Crystal & Symmetry & Case & Functional & Remark & Result \\
\hline
Cl2 N2 Ti3 & R-3m, No. 166 & - & r2SCAN meta-GGA & - & formation enthalpy -1.8 eV/atom \\
PbHfGeO5 & P-1 & - & r2SCAN meta-GGA & - & formation enthalpy -2.4 eV/atom \\
Ba4CaTiNb2O12 & Fd-3m & - & HSE06 hybrid DFT & - & calculated E_g 3.9 eV \\
Ge1 O2 Sc2 Si1 & P-4m2, No. 115 & - & r2SCAN meta-GGA & - & calculated E_g 0.0 eV \\
Ca2 Nb1 O10 Sc1 Si2 & P-1, No. 2 & (01-2) surface & r2SCAN meta-GGA & - & surface energy per unit area 1.0 J/m^2 \\
Au2 Ba1 Bi4 Cu1 La1 Th1 & Cc, No. 9 & temperature: 300, bands: hse06, carriers: holes, doping: 19 & phonons at Γ and the response to a field (r2SCAN+rVV10) & - & static permittivity entered in the AMSET transport calculation 36.5; effective polar optical phonon energy 11 meV \\
Ge1 Mn1 O4 & Cmmm, No. 65 & temperature: 300 & Boltzmann equation in r2SCAN & without scattering by spins & κ_l,avg at room temperature (r²SCAN) 45.3 W/(m K); minimum principal component of κ_ph(300 K) from the BTE at the r²SCAN level 31.10 W/(m K); max-to-min anisotropy ratio of the phonon thermal conductivity at room temperature from r²SCAN BTE calculations 2.10 \\
B1 Ir2 & P63/mmc, No. 194 & - & r2SCAN, intrinsic part, bands filled at 300 K & - & spin Hall conductivity σ_SH from the r2SCAN meta-GGA 81 ħ/e S/cm; σ_SH (r2SCAN, spin ∥ spin current) 369 ħ/e S/cm \\